DFT results

monoclinic PuCrK2S4 (space group P2/m) / r²SCAN / heat of formation: -1.55 eV per atom
triclinic C16H13NO5 (space group P-1) / r2SCAN+rVV10 / ⟨V_Bader⟩(C): 9.6 Å3 / ⟨V_Bader⟩(H): 6.0 Å3 / ⟨V_Bader⟩(O): 15.9 Å3 / ⟨V_Bader⟩(N): 6.6 Å3
tetragonal Pb3BaBr4F4 (space group P4mm) / r2SCAN shifted to the HSE06 gap / direct absorption edge (α = 1 μm⁻¹): 4.71 eV / theoretical blueshift of the absorption onset from the bandgap: 0.80 eV / direct absorption edge (α = 10 μm⁻¹): 4.87 eV / α at 589 nm (direct transitions only): 0.00 per μm / maximum theoretical PV efficiency for a 0.5-micrometer-thick absorber (direct absorption only): 0.0 %
orthorhombic Sc4PS2 (space group Cmcm) / r²SCAN / unscreened Drude plasma energy: 2.26 eV / smallest eigenvalue of the unscreened plasma frequency tensor: 2.11 eV / position of the lowest plasmon resonance: 18.78 eV / plasmonic FOM (−Re ε/Im ε) at 633 nm: 0.10 / solar absorptance α_s (opaque): 49 % / daylight transmittance of a 10 nm film: 41 %
monoclinic MnSr2KBr8 (space group P2/m) / HSE / theoretical VBM–CBM gap: 1.21 eV
orthorhombic GaGeI3 (space group Cmcm) / r2SCAN+rVV10 / m*_h,a: 0.38 m_0 / effective hole mass along the crystallographic c axis: 0.44 m_0 / m*_h,b: 0.63 m_0
YRu2AlC (space group Cmcm) / r²SCAN / C44: 47.3 GPa / C55: 79.0 GPa / C66: 60.1 GPa
orthorhombic Pd5BaSb3 (space group Cmcm) / r²SCAN / heat of formation: -0.69 eV per atom
orthorhombic Pt2PdTa (space group Pmmn) / r²SCAN / heat of formation: -0.72 eV per atom
rhombohedral CdK2Rb2As2 (space group R-3m) / r2SCAN + spin-orbit coupling / valence-band spin splitting Δ_v: 0.00 meV / valence-band spin-splitting coefficient α: 0.00 eV Å / spin-orbit-induced spin splitting in the conduction band: 0.00 meV / CB spin-splitting coefficient α: 0.00 eV Å
orthorhombic Mn5Ba6OS15 (space group C2221) / r²SCAN / electron DOS effective mass: 3.4 m_0 / conduction band effective density of states N_c at room temperature: 1.6e+20 cm⁻³ / gap to the next-higher conduction band in the same spin channel: 0.00 eV / hole mass: 1.5 m_0 / density-of-states mass m_d* for holes: 3.1 m_0 / effective DOS N_v (T = 300 K): 1.4e+20 cm⁻³
HgP2 (space group P21/c) / r²SCAN / K/μ: 2.00 / longitudinal wave velocity: 4.03 km/s / shear wave velocity: 2.21 km/s / average elastic wave velocity v_m: 2.46 km/s / T_Debye: 257 K / theoretical minimum κ_L: 0.58 W/mK
SrMgIn2 (space group Pnma) / r²SCAN / real dielectric function ε_1(633 nm): -8.3 / imaginary part of the dielectric function at 633 nm: 35
rhombohedral CrLaF6 (space group R-3m) / r2SCAN+U / F 2p electron count per atom (filled states): 5.6 / centre of gravity of the occupied F 2p states with respect to the top of the valence band: -3.76 eV
orthorhombic Sb2TeSe5 (space group Cmcm) / r2SCAN+rVV10 / DOS at E_F: 0.16 per eV per atom
Y8CP3Se4 (space group R-3m) / r²SCAN / DOS at E_F: 0.31 per eV per atom
rhombohedral Rh8ScY3 (space group R3m) / r²SCAN / 450 nm reflectance: 68 % / 550 nm reflectance: 62 % / 633 nm reflectance: 70 % / 650 nm reflectance: 70 %
tetragonal Nb2CuLaO7Cl (space group P4/mmm) / HSE / theoretical VBM–CBM gap: 2.52 eV
hexagonal PdRhMg4Ge2 (space group P-6m2) / r²SCAN / mean Bader charge on magnesium atoms: 1.53 e / mean Bader charge on rhodium atoms: -2.61 e / mean Bader charge on palladium atoms: -2.17 e / mean Bader charge on germanium atoms: -0.67 e
Ta2CuZn (space group P4mm) / r²SCAN / DOS at E_F: 0.61 per eV per atom
hexagonal Mn6ZrSi6 (space group P6/mmm) / r²SCAN / cell volume per atom: 13.0 Å^3/atom
triclinic KTeS3 (space group P-1) / r2SCAN+rVV10 / electron DOS effective mass: 1.0 m_0 / conduction band effective density of states N_c at room temperature: 2.5e+19 cm⁻³ / ΔE to next CB: 0.24 eV / hole mass: 2.6 m_0 / density-of-states mass m_d* for holes: 4.4 m_0 / effective DOS N_v (T = 300 K): 2.3e+20 cm⁻³
orthorhombic Li2SiSe3 (space group Cmc21) / r²SCAN / EFG tensor eigenvalue V_zz for Li: 0.062 ×10²¹ V/m² / EFG asymmetry parameter η at the Li site: 0.35 / size of the Li NMR quadrupolar coupling C_Q: 0.060 MHz / highest nuclear quadrupole resonance frequency of lithium: 0.031 MHz / EFG tensor eigenvalue V_zz for Si: -3.33 ×10²¹ V/m² / EFG asymmetry parameter η at the Si site: 0.73
monoclinic AuAg2RbS2 (space group C2/m) / r2SCAN+rVV10 / effective electron mass at 11° to the a* axis: 0.35 m_0 / electron mass transverse to that direction: 0.57 m_0